Calculations on copper dissolved at low concentration in TaTiC2 [P4/mmm, #123] with r2SCAN meta-GGA (remark: it replaces C) yield an enthalpy of solution at saturation of 2.33 eV and a volume difference relative to the pure host of 8.2 Å³ per solute atom.
With r2SCAN meta-GGA, we obtain for palladium dissolved at low concentration in antiperovskite SnSc3C (remark: it replaces Sn) an enthalpy of solution at saturation of -0.24 eV, a volume difference relative to the pure host of -3.1 Å³ per solute atom and a strongest solute–vacancy binding energy among neighboring sites of -0.32 eV.
With r2SCAN meta-GGA, we obtain for chromium dissolved at low concentration in Ru5Si3 [Pbam, #55] (remark: it replaces Si) an enthalpy of solution at saturation of 0.31 eV and a volume difference relative to the pure host of 0.2 Å³ per solute atom.
Calculations on vanadium dissolved at low concentration in awaruite (Ni3Fe) with r2SCAN meta-GGA (remark: it replaces Fe) yield an enthalpy of solution at saturation of 0.39 eV, a volume difference relative to the pure host of 0.4 Å³ per solute atom and an impurity magnetic moment of 0.2 Bohr magnetons.
With r2SCAN meta-GGA, we obtain for arsenic dissolved at low concentration in Ir3Si4 [Pnma, #62] (remark: it replaces Si) an enthalpy of solution at saturation of 0.99 eV and a volume difference relative to the pure host of 3.5 Å³ per solute atom.
Calculations on a dilute Ir solute in Sc2Ru5GaSi2 [P4/mbm] with r2SCAN meta-GGA (remark: it replaces Ru) yield an enthalpy of solution at saturation of -0.11 eV and a volume difference relative to the pure host of 0.2 Å³ per solute atom.
With r2SCAN meta-GGA, we obtain for molybdenum dissolved at low concentration in MnP-type palladium monogermanide (remark: it replaces Pd) an enthalpy of solution at saturation of 0.65 eV and a volume difference relative to the pure host of 0.2 Å³ per solute atom.
With r2SCAN meta-GGA, we obtain for dilute Ba_V in delta-vanadium nitride an enthalpy of solution at saturation of 7.35 eV and a volume difference relative to the pure host of 22.2 Å³ per solute atom.